DFT results

Q: What does r2SCAN+rVV10 give for the palladium (001)/orthorhombic perovskite-structured lanthanum scandate (001) interface?
A: The spacing is 1.97 Å.